{"formula": "amorphous InGaZnO4 (cooled at 270 K/ps)", "case": "Zn atom (bonded to 4 O at 1.94 to 2.08 Å), defect-free, quenched sample 2", "xc": "HSE06 on r2SCAN geometries", "remark": "such values missed their lab check; a learned potential made the glass", "quadrupole coupling C_Q of ⁶⁷Zn [MHz]": -18.3}